Calculated properties

Task: estimate the r²SCAN result for tetragonal strontium zirconium tantalum oxide (Sr2ZrTaO6) (space group P4/mmm).
Answer: atomic volume 13.7 A^3/atom

Task: estimate the CHGNet 0.3.0 (machine-learned potential) result for cubic cesium potassium tungsten fluoride (CsKWF6) (space group F-43m).
Answer: atomic volume 20.8 A^3/atom